Crystal & Space group & System & Theory & Remark & Principal value of A(⁶⁹Ga) closest to zero [MHz] & Intermediate-magnitude principal value of the ⁶⁹Ga hyperfine tensor [MHz] & ⁶⁹Ga A-tensor eigenvalue of largest magnitude [MHz] \\
\hline
beta-gallium(III) oxide & C2/m, no. 12 & beryllium at the gallium position paired with hafnium at the gallium position (BeGa–HfGa), charge +1, spin 1/2, on the Ga site with 4 O at a mean 1.84 Å and the Ga site with 6 O at a mean 2.00 Å, about C1 symmetry, nucleus: Ga with 6 O at 1.91 to 2.11 Å, 2.11 Å from the atom with the most spin & DFT-HSE06 & the isotropic part lacks core polarization & -44.4 & -44.7 & -46.9 \\
wurtzite gallium nitride & - & cadmium at the gallium position paired with magnesium at the gallium position (CdGa–MgGa), charge -1, spin 1/2, about Cs symmetry, nucleus: Ga with 4 N at 1.93 to 1.96 Å, 5.12 Å from the atom with the most spin, mean of 2 alike & DFT-HSE06 & the isotropic part lacks core polarization & -6.18 & -11.3 & -11.5 \\
zinc-blende gallium phosphide & - & hafnium at the gallium position (HfGa), charge 0, spin 1/2, about D2 symmetry, nucleus: Ga with 4 P at 2.35 to 2.36 Å, 3.9 Å from the atom with the most spin, mean of 4 alike, the lower in isotropic coupling's size of 2 such & DFT-HSE06 & the isotropic part lacks core polarization & 21.8 & 22.0 & 23.1 \\
zinc-blende gallium arsenide & F-43m, no. 216 & carbon at the arsenic position paired with a vacant arsenic site (CAs–VAs), charge +1, spin 1/2, about Cs symmetry, nucleus: Ga with 3 As at 2.44 to 2.45 Å, with the most spin & DFT-HSE06 & this charge is never the stable one; the isotropic part lacks core polarization & 590 & 591 & 787 \\
baddeleyite (zirconium dioxide) & - & gallium at the zirconium position paired with a vacant oxygen site (GaZr–VO), charge -2, spin 1/2, on the O site with 3 Zr at a mean 2.09 Å, about C1 symmetry, nucleus: Ga with 2 O at 1.93 to 2.14 Å, part of the defect, 2.99 Å from the atom with the most spin & DFT-HSE06 & the isotropic part lacks core polarization & -159 & -190 & -194 \\
InGaZnO4 & P2/m, #10 & substitutional Tc impurity at the Ga site, Ga and Zn ordered in rows, charge 0, spin 2, about Cs symmetry, nucleus: Ga with 5 O at 1.84 to 2.23 Å, 3.41 Å from the atom with the most spin, mean of 2 alike & DFT-HSE06 & the isotropic part lacks core polarization & 28.4 & 29.0 & 32.4 \\
α-Al2O3 & R-3c & Ga on Al's site next to N on O's site, charge 0, spin 1/2, about C1 symmetry, nucleus: Ga with 1 N at 1.89 Å and 5 O at 1.90 to 2.09 Å, part of the defect, 1.89 Å from the atom with the most spin & DFT-HSE06 & the isotropic part lacks core polarization & -77.6 & -89.9 & -90.5 \\
diamond-cubic Ge & Fd-3m & Ga on Ge's site next to a vacancy of Ge, at the measured lattice, charge -2, spin 1/2, about Cs symmetry, nucleus: Ga with 3 Ge at 2.43 Å, part of the defect, 3.73 Å from the atom with the most spin & DFT-HSE06 & probably depends on the cell's size; sensitive to the k-mesh; the isotropic part lacks core polarization & -9.59 & -14.0 & -18.4 \\
ordered Hf0.5Zr0.5O2 & Pc, no. 7 & gallium at the hafnium position paired with a vacant oxygen site (GaHf–VO), polar orthorhombic phase, Hf and Zr in alternate (001) planes, charge 0, spin 1/2, on the O site with 2 Hf and 1 Zr at a mean 2.11 Å, about C1 symmetry, nucleus: Ga with 5 O at 1.99 to 2.27 Å, part of the defect and with the most spin & DFT-HSE06 & this charge is never the stable one; the isotropic part lacks core polarization & 3280 & 3281 & 3425 \\
alpha-quartz SiO2 & P3221 & Ga on Si's site next to Ge on Si's site, charge 0, spin 1/2, about C1 symmetry, nucleus: Ga with 4 O at 1.75 to 2.01 Å, part of the defect, 2.01 Å from the atom with the most spin & DFT-HSE06 & HSE06, which gave the structure, may spread the hole too far; the isotropic part lacks core polarization & -39.2 & -40.7 & -43.8 \\